DFT results

crystal  space group  theory  remark  result
orthorhombic POCl3  No. 31  MACE-MPA-0+D3(BJ) (machine-learned potential)  doubtful: it relaxed to a cell whose proportions differ from the given one's by over 8%  volume per atom 28.3 A^3/atom
UGa  P-6m2  MACE-MPA-0 (machine-learned potential)  -  energy relative to the Cmmm phase -142.9 meV atom⁻¹